Computed values

Nb3Te2 [I4/mmm, #139], neutral niobium antisite on the tellurium site, supercell of 25 atoms, under tellurium-rich conditions / r2SCAN+D3(BJ) / ΔE_f 3.33 eV
AgCu2AuSn2 [Cmcm, #63] / PET-OMat-S (machine-learned potential) (remark: without LO-TO splitting) / highest phonon wavenumber at q = 0 (without LO–TO splitting) 187 cm-1
Sc4AuSe3 [P2/c], neutral Se-on-Sc antisite (next to 1 Au and 5 Se), 32-atom cell, from the pure elements / PBEsol / ΔE_f 1.82 eV
Hf6GaBi2(10-10) slab [P-62m, #189], 6.6 Å thick film / r2SCAN / avg. NN distance r_NN 2.794 angstrom / film thickness t from the outermost nuclear positions 4.757 angstrom / closest atom–atom distance 2.660 angstrom
Ga13C2 [R-3m, #166] / r2SCAN / K_0 76 GPa
Ti5Co3 [P63/mcm], neutral Ti-on-Co antisite, 32-atom cell / r2SCAN / electronic DOS in a window of about ±0.4 eV centered on the Fermi energy 1.023 states/eV per atom
Cs4IrO4(0 1 0) slab [C2/m, #12], 13.3 Å thick film / HSEsol / magnetization M 0.33 μB/atom
LaRhSb2 [C2/m], neutral La vacancy, 32-atom cell / TM / electronic DOS in a window of about ±0.4 eV centered on the Fermi energy 0.687 states/eV per atom
Mg3Ga13 [Amm2, #38], zinc at the gallium position (site 3 of 7), 1 of 26 replaced / WC / electronic DOS in a window of about ±0.4 eV centered on the Fermi energy 0.361 states/eV per atom
DySI [Pmmn, #59], two-dimensional (2D) nanosheet, 1L nanosheet / rVV10 (remark: not the ground state; doubtful: the cells may be in different spin or electronic states, so their differences needn't come from the stated change) / energy of cleavage 0.24 J/m2
Ta3Al2C [P4132], Ti substituting for Ta, 1 in 12 / r2SCAN / unit-cell edge length a 7.054 angstrom / average distance from the dopant site to its 2 nearest neighbors 2.174 angstrom / relative change in mean atomic volume -0.371 %
C15 HfFe2 [Fd-3m, #227], tantalum at the hafnium position, dopant: Ta, 25% / PBEsol / electronic DOS in a window of about ±0.4 eV centered on the Fermi energy 0.975 states/eV per atom / spin polarisation of the electronic states near the Fermi level -17.16 % / total magnetic moment per cell 12.21 μ_B / largest on-site spin moment 1.729 μ_B
ScHfZr6 [P-6m2], neutral Hf-on-Zr antisite (site 2 of 2), 24-atom cell, from the pure elements / LDA (remark: doubtful: it includes the strain energy of another functional's geometry) / ΔE_f 0.11 eV
ordered AlP0.2Sb0.8 [I-4, #82], neutral aluminum vacancy (next to 4 Sb), 40-atom supercell / PBEsol+D3(BJ) (remark: doubtful: the moment doesn't fit the electron count, so bands are partly filled on this k-mesh) / total magnetic moment per cell 0.748 μ_B / largest on-site spin moment 0.050 μ_B
ordered PbS0.2Se0.6Te0.2(0 1 0) slab [Cm, #8], 6.5 Å thick film / PBEsol / surface energy σ 0.50 J/m2
Nb2Rh5Pt5 [C2/m, #12] / PET-MAD-S 1.6 (machine-learned potential) / G_Hill 110.0 GPa / Young's modulus E in the Hill approximation 285.4 GPa / Poisson's ratio ν_H in the Hill approximation 0.297 / aggregate compressional wave velocity V_P 4.955 km s⁻¹ / polycrystalline transverse sound velocity 2.662 km s⁻¹ / θ_D from elastic constants 359.4 K
ordered InP0.75As0.25(11-20) slab [R3m, #160], 6.3 Å thick film / HSE06 / computed bandgap energy 1.19 eV
β-magnesium molybdate [C2/m, #12], germanium at the oxygen position (site 2 of 5), 1 of 32 replaced / AM05+U / total magnetic moment per cell 2 μ_B / largest on-site spin moment 0.868 μ_B
Nb5Te4 [I4/m, #87], iodine at the tellurium position, 1 of 12 replaced / r2SCAN-L (remark: doubtful: it includes the strain energy of another functional's geometry) / substitution energy 0.14 eV
Co2ZrGe2 [I4/mmm], (100) surface, 7.5 Å film / r2SCAN-L / work function φ 4.41 eV
Sr2MgBi2 [Cmc2_1, #36] / PBEsol+D3(BJ) / computed bandgap energy 0.50 eV
silver(I) dicyanamide [Pnma, #62], arsenic at the carbon position (site 2 of 2), 1 of 16 replaced / DD-PBE0 (remark: doubtful) / computed maximum gap around the Fermi energy 2.439 eV
Ti3Pd5 [P4/mmm, #123] / PBEsol+DMFT / largest local d moment surviving at long times in the paramagnet 0.186 μ_B / largest unscreened (instantaneous) d-shell local moment 1.609 μ_B
L12 AgCu3, neutral silver vacancy, supercell of 32 atoms, under silver-rich conditions / WC (remark: doubtful: it includes the strain energy of another functional's geometry) / ΔE_f 1.60 eV
Cs2KI3 [P-3m1], (10-10) surface, 13.6 Å film / HSE06 / surface energy σ 0.19 J/m2
CoNi2Al2 [I4/mmm, #139] / r2SCAN / unit-cell edge length a 2.796 angstrom / lattice constant c 14.40 angstrom / mass density 6.793 g/cm^3 / avg. NN distance r_NN 2.424 angstrom / closest atom–atom distance 2.417 angstrom
Ti2Sn [P63/mmc], Er substituting for Sn, 16.7% Er / PBEsol (remark: doubtful: the average over energy may be far from the value at the Fermi level itself, and can even change the other way) / electronic DOS in a window of about ±0.4 eV centered on the Fermi energy 1.296 states/eV per atom
potassium hexafluoroarsenate(V) [C2/m, #12], (0 1 0) slab, 3.8 Å thick film / HISS / EA 2.15 eV
Ba2NbN3 [C2/c], (001) surface, 19.7 Å film / HSE12s / computed E_g (direct) 2.889 eV
ordered CdSe0.2Te0.8 [Imm2, #44] / PBEsol / K_0 43 GPa
CrSnO2 [R-3m, #166] / HSE06 / electronic DOS in a window of about ±0.4 eV centered on the Fermi energy 0.103 states/eV per atom / spin polarisation of the electronic states near the Fermi level -2.44 % / largest on-site spin moment 2.662 μ_B
CaY2Se4 [P2/m, #10], arsenic at the selenium position (4-fold site), 1 of 16 replaced / PBEsol (remark: doubtful) / computed maximum gap around the Fermi energy 0.403 eV